Calculated properties

- Cd<sub>2</sub>SiGeAs<sub>4</sub> (space group I-4, #82): PBE+D3+SOC calculated band gap 0.17 eV
- InAlGaAs<sub>3</sub> (space group C222<sub>1</sub>, #20): AM05 electron band mass 0.04 mₑ
- Si (space group C2/m), (001) surface, 17.3 Å film, hydrogen-capped: HSE06@PBE IP 5.15 eV
- Pt3S2Se4 (space group C2/m), neutral Pt-on-S antisite, 27-atom cell, from the pure elements: PET-OMat-S (machine-learned potential) (remark: doubtful: it includes the strain energy of another functional's geometry) formation energy E<sub>f</sub> 1.05 eV